Computed values

When one Cs adatom on free-standing graphene containing a V3 triple vacancy is calculated with rev-vdW-DF2 on r2SCAN+rVV10 geometries (remark: not checked against measurements), the through-sheet diffusion barrier from where the atom lands is 5.78 eV.